Crystal & Case & Theory & Remark & Result \\
\hline
hydroxylated anatase TiO$_{2}$(001) surface (4.7 terminal OH/nm²) & surface Ti atom (bonded to 5 O, and to N of the adsorbate; 1.6 Å below the adsorbate-free surface's top heavy atom) beside intact adsorbed trisilylamine, coverage 0.78 × 10¹⁴ cm⁻² & r2SCAN on r2SCAN+rVV10 geometries & the real surface's full reconstruction is left out & Ti Bader charge (ground state) 2.31 e; Ti Bader charge (core-hole state, incl. hole charge) 2.10 e \\
bare (100) face of TiN & surface Ti atom (bonded to 5 N, and to N of the adsorbate; level with the adsorbate-free surface's top heavy atom; one of 3 alike) beside the adsorbed product of the step ZrCp(NMe2)3 → Zr(C5H5)(NMe2)2* + NMe2*, coverage 0.86 × 10¹⁴ cm⁻² & r2SCAN on r2SCAN+rVV10 geometries & the program warned about the relaxation's electronic state; the product may have lower forms & Ti Bader charge (ground state) 1.83 e; Ti Bader charge (core-hole state, incl. hole charge) 1.45 e; initial-state ΔBE(Ti 2p3/2) range across like atoms (max − min) 0.44 eV \\